We ran PBE on NbBiCa₂O₆ (Pmm2) (remark: doubtful) and found that its electron effective mass m* is 2.29 m₀.